Simulation summary

| Compound | Space group | Functional | Result |
|---|---|---|---|
| monoclinic LaBeN2 | C2/m | DFT (r2SCAN) | mean atomic volume 13 Å^3/atom |
| cubic Mn3RuN | Pm-3m | r2SCAN, from the Fermi surface | average plasma frequency 2.85 eV |